Calculated properties

When RuBe2 (P-62m) is calculated with r²SCAN, the crystal density is 6.27 g/cm3, the energy relative to competing phases is 449 meV atom⁻¹, the E_coh is 4.61 eV atom⁻¹ and the density of states at the Fermi level is 0.46 per eV per atom. When the rubidium aluminum tin arsenide RbAl3Sn2As6 (I-4m2) is calculated with r2SCAN+rVV10, the net magnetization is 0.00 μB per atom. When the (100) face of zinc aluminum telluride ZnAl2Te4 (Pnma) is calculated with r2SCAN+rVV10, the ionization energy is 5.53 eV. We ran r2SCAN+rVV10 on the zirconium nickel tin germanide Zr4Ni4SnGe3 (P-43m) and found that its V/N is 17.2 Å3/atom. When F20 H7 Li1 N4 Sc8 (P1) is calculated with r²SCAN, the rigidity modulus is 32 GPa and the elastic modulus is 73 GPa. We ran r²SCAN on a neutral C monovacancy in scandium niobium carbide Sc2Nb5C5 (P-1) and found that its total magnetic moment change ΔM upon vacancy formation is 0.00 μB. We ran a search for hops corrected in HSE06 (with a learned potential, which alone relaxed some or all structures) on the lanthanum uranium oxide La2UO6 (Fddd) (ion: O, by: vacancy, directions: 3) (remark: here with no correction for the supercell's size) and found that its HSE06 migration energy for three-dimensional vacancy-mediated O diffusion is 0.17 eV. When the Mn-Fe-Sn compound Mn2FeSn3 (Cmmm) is calculated with r²SCAN, the mean E_vac for a set of vacancies is 1.50 eV. When Ge1 Os1 Se1 (Pmn21) is calculated with r²SCAN, the ε_elec from r2SCAN is 17.45. We ran G₀W₀@r2SCAN (with r2SCAN's spin-orbit coupling added) on As2 Cd2 Se3 Sr4 (P-3m1) and found that its calculated Eg^dir (G0W0+SOC) is 1.49 eV and its calculated difference between the direct and fundamental band gaps (G0W0+SOC) is 0.00 eV. We ran r²SCAN on WSi2 (Fddd) (remark: metallic, and in good metals electrons carry most of the heat) and found that its Debye average elastic wave velocity (vm) is 4.85 km s⁻¹, its max. P-wave velocity VP over all directions is 7.49 km s⁻¹, its minimum acoustic velocity v_min over all propagation directions is 4.03 km s⁻¹, its polycrystalline specific acoustic impedance ρv_L is 70.0 MRayl and its Cahill–Watson–Pohl κL,min at room temperature is 1.26 W/(m·K). We ran r2SCAN+rVV10 on F6 S1 (P-3m1) and found that its rigidity modulus is 6 GPa and its elastic modulus is 15 GPa. We ran r²SCAN on the ruthenium niobium oxide Ru2NbO6 (C2/m) and found that its V/N is 11.0 Å3/atom. We ran r2SCAN+rVV10 on B2 F14 Ni1 Zn2 (R-3) and found that its rigidity modulus is 25 GPa and its elastic modulus is 61 GPa. When the (001) face of lithium calcium oxide Li4CaO (I4/mmm) is calculated with r²SCAN (remark: on the CaO side of (001), with the saddle 0.13 eV below the gas), the dissociative adsorption barrier of gas-phase NH3 (r2SCAN) is 0.00 eV. When Ta3Fe4AlSb2 (Imm2) is calculated with r²SCAN, the calculated Eg is 0.31 eV.